First-principles data

Q: What does DD-PBE0 on HSE06 geometries give for Mg incorporated on the Hf sublattice (Mg_Hf) in ferroelectric orthorhombic HfO₂ (charge -1, spin 1/2, about C1 symmetry, nucleus: O with 1 Mg at 2.11 Å and 2 Hf at 2.24 to 2.26 Å, with the most spin) (remark: this charge is never the stable one; the electron may be partly the host's own)?
A: The isotropic ¹⁷O hyperfine coupling a is -44.5 MHz, the axial ¹⁷O hyperfine coupling b (A∥ = a + 2b) is -124 MHz, the quadrupole coupling eQVzz/h of ¹⁷O is -14.2 MHz and the net spin on the atom (in its Voronoi cell) is 0.833 electrons.